Simulation summary

double perovskite LiBa2OsO6
functional: r2SCAN meta-GGA
plasma energy ħω_p: 1.17 eV
RMS Fermi velocity: 1.57 ×10⁵ m/s
resistivity–mean free path product (ρλ): 64.4 ×10⁻¹⁶ Ω m²
charge-current spin polarization P_j: 97 %

BaAl11 in I4_1/amd
functional: r2SCAN meta-GGA
plasma energy ħω_p: 5.51 eV
RMS Fermi velocity: 7.40 ×10⁵ m/s
resistivity–mean free path product (ρλ): 13.0 ×10⁻¹⁶ Ω m²
plasma frequency along the direction where it is lowest: 5.27 eV
largest intraband plasma frequency: 5.95 eV
resistivity–mean free path product along the best axis: 11.2 ×10⁻¹⁶ Ω m²

ordered YIr2Ga1.5Al0.5 in P-4m2
functional: r2SCAN meta-GGA
plasma energy ħω_p: 4.19 eV
RMS Fermi velocity: 5.47 ×10⁵ m/s
resistivity–mean free path product (ρλ): 15.9 ×10⁻¹⁶ Ω m²
plasma frequency along the direction where it is lowest: 3.57 eV
largest intraband plasma frequency: 4.47 eV
resistivity–mean free path product along the best axis: 13.7 ×10⁻¹⁶ Ω m²

ordered Ba0.125Sr0.875NbO3 in Pm-3m
functional: r2SCAN meta-GGA
plasma energy ħω_p: 4.74 eV
RMS Fermi velocity: 6.88 ×10⁵ m/s
resistivity–mean free path product (ρλ): 15.1 ×10⁻¹⁶ Ω m²

Zr6CoNi in Amm2
functional: r2SCAN meta-GGA
plasma energy ħω_p: 2.43 eV
RMS Fermi velocity: 2.21 ×10⁵ m/s
resistivity–mean free path product (ρλ): 19.8 ×10⁻¹⁶ Ω m²
plasma frequency along the direction where it is lowest: 1.83 eV
largest intraband plasma frequency: 2.98 eV
resistivity–mean free path product along the best axis: 14.6 ×10⁻¹⁶ Ω m²

Sr8Ag2In in C2/m
functional: r2SCAN meta-GGA
plasma energy ħω_p: 2.05 eV
RMS Fermi velocity: 3.15 ×10⁵ m/s
resistivity–mean free path product (ρλ): 39.4 ×10⁻¹⁶ Ω m²
plasma frequency along the direction where it is lowest: 1.76 eV
largest intraband plasma frequency: 2.22 eV
resistivity–mean free path product along the best axis: 35.3 ×10⁻¹⁶ Ω m²

Mo2Rh4Pt3 in C2/m
functional: r2SCAN meta-GGA
plasma energy ħω_p: 4.26 eV
RMS Fermi velocity: 3.17 ×10⁵ m/s
resistivity–mean free path product (ρλ): 9.72 ×10⁻¹⁶ Ω m²
plasma frequency along the direction where it is lowest: 3.37 eV
largest intraband plasma frequency: 4.94 eV
resistivity–mean free path product along the best axis: 7.44 ×10⁻¹⁶ Ω m²

La3Rh9GeB2 in P-3m1
functional: r2SCAN meta-GGA
plasma energy ħω_p: 2.93 eV
RMS Fermi velocity: 2.68 ×10⁵ m/s
resistivity–mean free path product (ρλ): 18.1 ×10⁻¹⁶ Ω m²
plasma frequency along the direction where it is lowest: 2.68 eV
largest intraband plasma frequency: 3.04 eV
resistivity–mean free path product along the best axis: 16.7 ×10⁻¹⁶ Ω m²